Simulation summary

crystal  case  theory  remark  result
amorphous In-Ga-Zn oxide (In:Ga:Zn = 1:1:4)  In atom (bonded to 6 O; 3.34 Å from the defect) at interstitial H (charge -1; as H on metal; nearest metals Zn at 1.6 Å, Zn at 1.8 Å, In at 2.9 Å, Zn at 3.0 Å and In at 3.3 Å)  HSE06 on r2SCAN geometries  such values missed their lab check, which had only other elements; a learned potential made the glass; usually not the lowest form at this charge; the sign means little, as η is near 1  C_Q(¹¹⁵In) 287 MHz
In2O3 (amorphous)  In atom (bonded to 6 O at 2.07 to 2.28 Å) (the higher in coupling of 2 such), sample 2, generated by quenching, no defect introduced  DFT-r2SCAN  such values missed their lab check, which had only other elements; a learned potential made the glass  C_Q(¹¹⁵In) 175 MHz; asymmetry parameter η of the electric field gradient tensor 0.41
melt-quenched amorphous InGaZnO4 (quench rate 3 K/ps)  In atom (bonded to 6 O at 2.14 to 2.34 Å), sample 2, generated by quenching, no defect introduced  HSE06 on r2SCAN geometries  such values missed their lab check, which had only other elements; a learned potential made the glass  C_Q(¹¹⁵In) 207 MHz
amorphous In-Ga-Zn-O (In:Ga:Zn = 10:1:1)  In atom (bonded to 6 O at 2.15 to 2.25 Å), sample 1, generated by quenching, no defect introduced  r2SCAN with semicore states  such values missed their lab check, which had only other elements; a learned potential made the glass  C_Q(¹¹⁵In) 151 MHz
amorphous In-Ga-Zn-O (In:Ga:Zn = 2:2:1)  In atom (bonded to 6 O; 3.20 Å from the defect) at interstitial H (charge -1; as H on metal; nearest metals Zn at 1.9 Å, In at 1.9 Å, In at 2.1 Å, In at 3.2 Å and In at 3.3 Å)  DFT-r2SCAN  such values missed their lab check, which had only other elements; a learned potential made the glass; usually not the lowest form at this charge  C_Q(¹¹⁵In) -116 MHz; asymmetry parameter η of the electric field gradient tensor 0.57
amorphous In-Ga-Zn-O (In:Ga:Zn = 4:1:1)  In atom (bonded to 5 O and 1 H; to 5 O without the defect; 2.10 Å from the defect) at an O vacancy holding two H (charge 0; as two H on metals; the missing O was bonded to 3 In and 1 Zn; nearest metals In at 2.1 Å, In at 2.1 Å, In at 2.1 Å, In at 3.3 Å and In at 3.8 Å)  LAK on r2SCAN geometries  such values missed their lab check, which had only other elements; a learned potential made the glass; includes a lasting rearrangement of the glass  C_Q(¹¹⁵In) -117 MHz
amorphous In-Ga-Zn oxide (In:Ga:Zn = 1:1:2)  In atom (bonded to 5 O at 2.04 to 2.23 Å), defect-free, quenched sample 2  r2SCAN with semicore states  such values missed their lab check, which had only other elements; a learned potential made the glass; the sign means little, as η is near 1  C_Q(¹¹⁵In) -337 MHz
amorphous oxide of In and Zn in the atomic ratio 1:3  In atom (with a share of the trapped electrons; neighbours O at 2.17, 2.22, 2.24 and 2.52 Å; nearest metal Zn at 2.82 Å; 1.39 Å from the defect) at an O vacancy (charge 0; the missing O was bonded to 2 In and 2 Zn; nearest metals In at 1.4 Å, Zn at 2.1 Å, In at 2.7 Å, Zn at 3.2 Å and Zn at 3.3 Å)  DFT-r2SCAN  such values missed their lab check, which had only other elements; a learned potential made the glass; includes a lasting rearrangement of the glass  C_Q(¹¹⁵In) -244 MHz; asymmetry parameter η of the electric field gradient tensor 0.51
amorphous In-Ga-Zn-O (In:Ga:Zn = 4:2:3)  In atom (bonded to 5 O at 2.05 to 2.35 Å), sample 6, generated by quenching, no defect introduced  r2SCAN with semicore states  such values missed their lab check, which had only other elements; a learned potential made the glass  C_Q(¹¹⁵In) -226 MHz
amorphous oxide of In and Zn in the atomic ratio 1:1  In atom (bonded to 6 O; 3.94 Å from the defect) at an O vacancy (charge 0; the missing O was bonded to 3 In and 1 Zn; nearest metals Zn at 1.9 Å, In at 2.1 Å, In at 2.2 Å, In at 2.7 Å and Zn at 3.3 Å)  LAK on r2SCAN geometries  such values missed their lab check, which had only other elements; a learned potential made the glass; the structure isn't a minimum in HSE06; it may ionize in a larger cell  C_Q(¹¹⁵In) -172 MHz
amorphous In-Ga-Zn-O (In:Ga:Zn = 3:1:1)  In atom (bonded to 5 O; 3.15 Å from the defect) at an O vacancy (charge +2; the missing O was bonded to 3 In; nearest metals In at 2.6 Å, In at 2.6 Å, In at 2.7 Å, In at 3.1 Å and In at 3.5 Å)  HSE06 on r2SCAN geometries  such values missed their lab check, which had only other elements; a learned potential made the glass  C_Q(¹¹⁵In) -117 MHz
amorphous In-Ga-Zn oxide (In:Ga:Zn = 2:1:1)  In atom (bonded to 5 O at 2.09 to 2.23 Å), defect-free, quenched sample 7  DFT-r2SCAN  such values missed their lab check, which had only other elements; a learned potential made the glass  C_Q(¹¹⁵In) 179 MHz; asymmetry parameter η of the electric field gradient tensor 0.63
amorphous In-Ga-Zn-O (In:Ga:Zn = 5:1:3)  In atom (bonded to 6 O; to 5 O without the defect; 2.77 Å from the defect) at interstitial H (charge -1; as a hydroxyl; nearest metals Zn at 2.4 Å, Ga at 2.5 Å, In at 2.6 Å, In at 2.7 Å and In at 2.8 Å)  DFT-r2SCAN  such values missed their lab check, which had only other elements; a learned potential made the glass; metals trap two of the electrons, and in HSE06 such forms are almost never as stable as charge +1  C_Q(¹¹⁵In) 118 MHz; asymmetry parameter η of the electric field gradient tensor 0.89
amorphous In-Ga oxide (In:Ga = 2:1)  In atom (neighbours O at 2.09, 2.13, 2.15 and 2.15 Å; H at 1.83 Å; nearest metal Ga at 3.25 Å; 1.83 Å from the defect) at an O vacancy holding one H (charge +1; as H on metal; the missing O was bonded to 2 In and 1 Ga; nearest metals Ga at 1.9 Å, In at 2.0 Å, In at 2.1 Å, Ga at 3.4 Å and In at 3.6 Å)  HSE06 on r2SCAN geometries  such values missed their lab check, which had only other elements; a learned potential made the glass  C_Q(¹¹⁵In) 302 MHz; asymmetry parameter η of the electric field gradient tensor 0.09
amorphous In-Ga-Zn-O (In:Ga:Zn = 2:3:1)  In atom (bonded to 6 O; 3.58 Å from the defect) at interstitial H (charge +1; as a hydroxyl; nearest metals Ga at 2.6 Å, In at 2.6 Å, Ga at 2.7 Å, In at 2.8 Å and In at 3.0 Å)  HSE06 on r2SCAN geometries  such values missed their lab check, which had only other elements; a learned potential made the glass  C_Q(¹¹⁵In) 220 MHz
amorphous In-Zn oxide (In:Zn = 2:1)  In atom (bonded to 6 O; 3.46 Å from the defect) at interstitial H (charge -1; as a hydroxyl; nearest metals Zn at 2.6 Å, In at 2.7 Å, In at 2.8 Å, Zn at 2.9 Å and In at 3.1 Å)  DFT-r2SCAN  such values missed their lab check, which had only other elements; a learned potential made the glass; it may ionize in a larger cell; metals trap two of the electrons, and in HSE06 such forms are almost never as stable as charge +1  C_Q(¹¹⁵In) 232 MHz; asymmetry parameter η of the electric field gradient tensor 0.36
amorphous In-Ga-Zn-O (In:Ga:Zn = 5:1:6)  In atom (bonded to 4 O; to 5 O without the defect; 2.72 Å from the defect) at an O vacancy holding one H (charge -1; as H on metal; the missing O was bonded to 1 In, 1 Ga and 1 Zn; nearest metals Ga at 1.8 Å, Zn at 2.1 Å, In at 2.7 Å, In at 3.0 Å and Zn at 3.0 Å)  HSE06 on r2SCAN geometries  such values missed their lab check, which had only other elements; a learned potential made the glass; it may ionize in a larger cell; metals trap two of the electrons, and in HSE06 such forms are almost never as stable as charge +1; includes a lasting rearrangement of the glass  C_Q(¹¹⁵In) -283 MHz
amorphous In-Ga oxide (In:Ga = 3:1)  In atom (bonded to 5 O; to 6 O without the defect; 2.96 Å from the defect) at interstitial H (charge -1; as a hydroxyl; nearest metals In at 2.5 Å, In at 2.5 Å, In at 2.8 Å, In at 3.0 Å and In at 3.1 Å)  LAK on r2SCAN geometries  such values missed their lab check, which had only other elements; a learned potential made the glass; it may ionize in a larger cell; metals trap two of the electrons, and in HSE06 such forms are almost never as stable as charge +1; includes a lasting rearrangement of the glass  C_Q(¹¹⁵In) -261 MHz
amorphous In-Ga-Zn-O (In:Ga:Zn = 3:1:2)  In atom (neighbours O at 2.08, 2.16, 2.16 and 2.29 Å; H at 1.79 Å; nearest metal In at 2.99 Å; 1.79 Å from the defect) at interstitial H (charge -1; as H on metal; nearest metals In at 1.8 Å, In at 2.1 Å, Zn at 2.6 Å, Ga at 3.1 Å and In at 3.2 Å)  DFT-r2SCAN  such values missed their lab check, which had only other elements; a learned potential made the glass; usually not the lowest form at this charge  C_Q(¹¹⁵In) -203 MHz; asymmetry parameter η of the electric field gradient tensor 0.56
amorphous In-Ga-Zn-O (In:Ga:Zn = 3:2:1)  In atom (bonded to 6 O at 2.06 to 2.27 Å), sample 2, generated by quenching, no defect introduced  r2SCAN with semicore states  such values missed their lab check, which had only other elements; a learned potential made the glass; the sign means little, as η is near 1  C_Q(¹¹⁵In) 251 MHz
amorphous oxide of In and Ga in the atomic ratio 1:5  In atom (neighbours O at 2.07, 2.12, 2.13, 2.14, 2.26 and 2.64 Å; nearest metal Ga at 3.03 Å; 2.43 Å from the defect) at interstitial H (charge +1; as a hydroxyl; nearest metals In at 2.4 Å, Ga at 2.5 Å, In at 2.6 Å, Ga at 3.0 Å and Ga at 3.4 Å)  LAK on r2SCAN geometries  such values missed their lab check, which had only other elements; a learned potential made the glass  C_Q(¹¹⁵In) 355 MHz; asymmetry parameter η of the electric field gradient tensor 0.24
amorphous oxide of In and Ga in the atomic ratio 1:1  In atom (bonded to 5 O; 3.90 Å from the defect) at an O vacancy holding one H (charge +1; as H on metal; the missing O was bonded to 1 In and 3 Ga; nearest metals Ga at 1.8 Å, In at 2.0 Å, Ga at 2.5 Å, Ga at 2.7 Å and Ga at 3.0 Å)  DFT-r2SCAN  such values missed their lab check, which had only other elements; a learned potential made the glass  C_Q(¹¹⁵In) 177 MHz; asymmetry parameter η of the electric field gradient tensor 0.80